Computed values

HSE06 run on KIO2F2 (Pca21) finished: calculated smallest direct gap = 5.999 eV
r2SCAN run on calcium platinum palladium silicide (Ca2PtPd3Si4) (P-4m2), neutral antisite platinum on the silicon sublattice (PtSi) (site 1 of 3), 40 atoms per supercell, pure elements as reference finished: formation energy = 0.1 eV
r2SCAN run on Fe-Co-Pd compound FeCo5Pd (R3m), (11-20)-oriented surface, film 6.3 angstroms in thickness finished: work function = 4.4 eV
HSE06 run on Tl5AgO2S (P4/mmm) (remark: doubtful: it includes the strain energy of another functional's geometry) finished: formation energy = -0.2 eV per atom
r2SCAN run on MnCo3Al2 (P4/mmm), (101) surface, 10.7 Å film (remark: doubtful: the cell isn't fully relaxed) finished: work function = 4.0 eV
r2SCAN+rVV10 run on strontium cadmium oxide (Sr2CdO3) (P-3m1), (10-10)-oriented surface, film 6.1 angstroms in thickness (remark: doubtful: the cells may differ in a second way, such as a distortion that only some of them made, so their differences needn't come from the stated change) finished: electron affinity = 2.6 eV
vdW-DF-cx run on lanthanum rhodium gold antimonide (La2Rh3AuSb4) (C222), zirconium incorporated on the lanthanum sublattice (ZrLa), 1 out of 6 finished: density of states within about 0.4 eV of the Fermi level = 0.464 states/eV per atom
r2SCAN+D3(BJ)-ATM run on delta′-niobium(III) nitride, palladium incorporated on the niobium sublattice (PdNb), 1 out of 18 finished: density of states within about 0.4 eV of the Fermi level = 0.211 states/eV per atom
v2-sregTM run on Sn2S2SeTe (Pm), 2D sheet, number of layers: 1 (remark: doubtful) finished: electron affinity = 5.7 eV
r2SCAN+D3(BJ) run on hexagonal lanthanum(III) phosphate, germanium incorporated on the phosphorus sublattice (GeP), 1 out of 6 finished: net spin moment of the cell = 1 μB, largest spin moment on one atom = 0.121 μB
LDA run on barium titanium oxide (Ba2Ti2O5) (P4/mmm) finished: density of states within about 0.4 eV of the Fermi level = 0.391 states/eV per atom
HSE06 run on Mo6CdS8 (R-3), O substituting for S (next to 1 Cd and 3 Mo), 1 in 16 finished: substitution energy = -0.6 eV
HSE06 run on Mg-Au-In compound Mg2AuIn (P4/mmm), calcium incorporated on the magnesium sublattice (CaMg), 1 out of 16 finished: density of states within about 0.4 eV of the Fermi level = 0.313 states/eV per atom
SevenNet-l3i5+D3(BJ) (machine-learned potential) run on Ce2SeF4 (R-3m) finished: formation energy = -3.5 eV per atom
PBEsol run on Au-Ag compound AuAg4 (R-3m) (remark: without LO-TO splitting) finished: highest zone-center phonon frequency = 170 cm⁻¹
PBEsol run on Ru-Ir-Cu-Al compound Ru3IrCu2Al6 (P4/mmm), neutral oxygen interstitial (O_i), 48 atoms per supercell, pure elements as reference finished: formation energy = -2.0 eV
r2SCAN run on IrZn2Ge (P63/mmc) finished: formation energy = -0.3 eV per atom
r2SCAN+D3(BJ) run on AgGaP2Se6 (P-31c), sheet, 1 layer finished: cleavage energy = 0.3 J/m²
rMS-RPBEl run on Sr3Ga3Ge2TaO14 (P321), tin incorporated on the gallium sublattice (SnGa), 1 out of 6 (remark: doubtful: it includes the strain energy of another functional's geometry) finished: substitution energy = 2.4 eV
r2SCAN run on Co-Pt-Al compound Co3Pt2Al (P4/mmm), (110)-oriented surface, film 7.6 angstroms in thickness finished: net magnetic moment = 1.0 μB per atom
PBEsol run on TiNi6Ga (P4/mmm) finished: density of states within about 0.4 eV of the Fermi level = 0.812 states/eV per atom
PET-OMAD-S (machine-learned potential) run on RbGaSbH (P3m1) finished: elastic constant C44 = 16.11 GPa, Poisson's ratio (Hill average) = 0.253, longitudinal speed of sound in a polycrystal = 3.256 km/s, transverse speed of sound in a polycrystal = 1.873 km/s, elastic Debye temperature = 209.9 K
r2SCAN run on Zr2Pd2Cu2GaAl (P-4m2), indium incorporated on the palladium sublattice (InPd), doped with 25% indium finished: lattice constant a = 4.484 Å, lattice constant c = 6.494 Å, mean distance from the doped site to its 8 nearest neighbours = 2.882 Å, change in volume per atom = 3.585 %
HSE06 run on bismuth gallium oxide (BiGaO3) (Pmc21), neutral oxygen vacancy defect (VO) (site 3 of 3), 30 atoms per supercell, pure elements as reference finished: formation energy = 3.9 eV